According to DFT (r2SCAN), interstitial He in HfTaN [P4/nmm] has a He binding energy (one added atom) of -3.79 eV, a lattice volume expansion due to a single helium interstitial of 6.9 Å^3 and a change in the cell's net magnetic moment due to a single helium interstitial of 0.00 μ_B.
According to DFT (r2SCAN), interstitial He in Sc2C [P-3m1] has a He binding energy (one added atom) of -1.03 eV, a lattice volume expansion due to a single helium interstitial of 2.7 Å^3 and a change in the cell's net magnetic moment due to a single helium interstitial of 0.88 μ_B.
According to r²SCAN+rVV10, interstitial He in In7AlP8 [F-43m] has a He binding energy (one added atom) of -0.62 eV, a lattice volume expansion due to a single helium interstitial of 3.4 Å^3 and a change in the cell's net magnetic moment due to a single helium interstitial of 0.00 μ_B.
According to DFT (r2SCAN), an interstitial He atom in Zr3GaO [Cmcm, #63] has a He binding energy (one added atom) of -2.82 eV, a lattice volume expansion due to a single helium interstitial of 5.4 Å^3 and a change in the cell's net magnetic moment due to a single helium interstitial of 0.00 μ_B.
At the DFT (r2SCAN) level, an interstitial He atom in Hf5Al2C3 [R-3m, #166] shows a He binding energy (one added atom) of -1.74 eV, a lattice volume expansion due to a single helium interstitial of 4.4 Å^3 and a change in the cell's net magnetic moment due to a single helium interstitial of 0.00 μ_B.
According to DFT (r2SCAN), an interstitial He atom in Ti4MoC4 [I4/m, #87] has a He binding energy (one added atom) of -2.48 eV, a lattice volume expansion due to a single helium interstitial of 3.8 Å^3 and a change in the cell's net magnetic moment due to a single helium interstitial of 0.00 μ_B.
At the DFT (r2SCAN) level, an interstitial He atom in V5SiC2 [I4/mcm, #140] shows a He binding energy (one added atom) of -3.89 eV, a lattice volume expansion due to a single helium interstitial of 3.9 Å^3 and a change in the cell's net magnetic moment due to a single helium interstitial of 0.00 μ_B.
According to DFT (PBEsol), an interstitial He atom in La2C2Se [C2/c, #15] has a He binding energy (one added atom) of -1.06 eV, a lattice volume expansion due to a single helium interstitial of 6.3 Å^3 and a change in the cell's net magnetic moment due to a single helium interstitial of 0.00 μ_B.